Calculated properties

Crystal & Space group & System & Functional & Work function [eV] \\
\hline
B20 CoGe(001) & P2$_1$3 & 6.8 Å film & DFT-PBEsol & 4.59 \\